Simulation summary

[DFT (PBE)] V2CrReB4 (space group Pmm2, #25): volume = 9.1 Å³/atom